tetragonal AgCuCdSiTe₄ in I4̄ by r2SCAN+rVV10 -> nearest neighbours (Si–Te) 2.54 Å, nearest neighbours (Cu–Te) 2.55 Å, nearest neighbours (Ag–Te) 2.75 Å, nearest neighbours (Cd–Te) 2.85 Å